{"compound": "AgNi5Te8", "space_group": "I-4m2", "system": "neutral Ni vacancy (4-fold site), 28-atom cell, from the pure elements", "method": "HSE", "remark": "doubtful: it includes the strain energy of another functional's geometry", "E_form [eV]": 0.06}
{"compound": "LaAg2Sn2", "space_group": "I4/mmm", "method": "HSE", "calculated band gap [eV]": 0.00}
{"compound": "SiGe2N4", "space_group": "P21/m", "system": "(010) surface, 7.6 Å film", "method": "r²SCAN", "ionization potential (IP) [eV]": 6.09}
{"compound": "Co3PdNi6", "space_group": "P21/m", "system": "(010) surface, 5.2 Å film", "method": "GGA-PBEsol", "avg. NN distance r_NN [Å]": 2.394, "vertical distance between the film's topmost and bottommost nuclei [Å]": 3.871, "minimum nearest-neighbour distance [Å]": 2.366}